wurtzite GaN, Li-on-Ga substitution adjacent to a Sc-on-Ga substitution (Li(Ga)–Sc(Ga)), charge -1, spin 1/2, about C1 symmetry, nucleus: Li with 4 N at 1.95 to 2.36 Å, part of the defect, 2.36 Å from the atom with the most spin; HSE06; isotropic hyperfine constant a(⁷Li): -5.87 MHz; dipolar HFCC A_dip of ⁷Li (A∥ = A_iso + 2A_dip): 2.84 MHz; ⁷Li quadrupolar coupling constant C_Q: -0.37 MHz; quadrupolar asymmetry parameter η_Q: 0.15; Voronoi spin population of the atom: 0.022 electrons; l = 0 projected spin population in the atom's PAW sphere: -0.001 electrons
aluminum on Si sites in the tetragonal MoSi2(110) / N-terminated TiN(111) coincidence interface, substituting on the most open Si site, one solute atom per 0.71 nm², matched at 4:9 surface cells, rotated by 0.1°, TiN strained by 0.9% and 0.6%; r2SCAN (remark: not checked against measurements; an idealized interface, with no sites tried inside the TiN; the solute relaxes over 1 Å off that site); segregation energy relative to a substitutional site in bulk MoSi2 (negative = favorable segregation): -0.04 eV
single Pd_Si defect 1.5 Å beneath the Si-terminated IrSi(011) surface, axes b < a < c; RPBE on rescaled rev-vdW-DF2 geometries (remark: the same calculation in rev-vdW-DF2 missed its lab check on pure metals; a whole plane shifted sideways, so it may depend on the slab's size); E_f(Pd_Si) with respect to solid Pd and Si: 2.59 eV
amorphous Ga-Zn-O with Ga:Zn = 1:5, Zn atom (neighbours O at 2.00, 2.08 and 2.19 Å; H at 1.69 Å; nearest metal Zn at 2.71 Å; 1.69 Å from the defect) at an O vacancy with one H 2.8 Å away (charge -1; as H on metal; the missing O was bonded to 1 Ga and 2 Zn; the metals nearest to the vacant site are Zn at 1.5 Å, Ga at 1.6 Å, Zn at 1.9 Å, Zn at 3.2 Å and Zn at 3.5 Å); LAK on r2SCAN geometries (remark: such values missed their lab check; a learned potential made the glass; metals trap two of the electrons, and in HSE06 such forms are almost never as stable as charge +1); ⁶⁷Zn NMR quadrupolar coupling parameter C_Q: -18.3 MHz; η_Q: 0.77
Σ3 [1-10]-axis symmetric tilt grain boundary with (111) boundary plane in fcc Ag, pulled along its normal at 0 K with the lateral lattice held, 12-site bicrystal 2.9 Å across at its narrowest with boundaries 14 Å apart, 450 eV cutoff, strain counted from the clean bicrystal's length, tension positive; RPBE (remark: not fully relaxed); normal stress at 24% elongation: 6.0 GPa
Si–CMe3 bond dissociation in gas-phase Si(CMe3)Cl3, giving SiCl3 + CMe3; CCSD(T)//ωB97X-D3(BJ) (remark: not checked against measurements); 0 K bond dissociation energy: 3.76 eV
bare (111)-oriented rhodium surface, Ga atom (in a molecule with no bond to the surface; bonded to 3 C) of intact adsorbed GaEt3, coverage 1.01 per nm²; RPBE ΔSCF on r2SCAN+rVV10 geometries (remark: not checked against measurements; at best metastable, as a reacted form is lower; a charge-transfer final state, so the main line may lie higher); ΔBE(Ga 2p3/2) + Φ(adsorbate-free surface), relative to Ga coordinated to 3 C in gaseous GaEt3: -0.63 eV
gaseous TiH(iPr)2, name: hydridodiisopropyltitanium; ωB97M-V//ωB97X-D3(BJ) (remark: not checked against measurements); electron affinity (adiabatic, anion rearranged): 0.63 eV